monoclinic Hf₃TaPd₂Si₄ (space group Cm); BEEF-vdW; E_form: -0.7 eV/atom
tetragonal Cu₅SnSi (space group P4/mmm); r2SCAN+SOC; E_form: 0.0 eV/atom
tetragonal PdNiAuSn (space group I4̄m2); rev-vdW-DF2; E_form: -0.2 eV/atom
Ni2GeO4 (space group Fd-3m); r2SCAN meta-GGA; E_form: -1.5 eV/atom